DFT results

According to HSE06+D3(BJ), Pt2Se3Te (Pm) has a theoretical band gap of 0.00 eV.